Simulation summary

With PBEsol, we obtain for a 2D form of CGT (+2.4% equibiaxial in-plane strain) a largest local spin magnetic moment μ_spin of 3.022 μ_B, a strain energy per atom of 10.21 meV per atom and an average in-plane stress σ_2D (+ tensile, − compressive) of 1.676 N/m.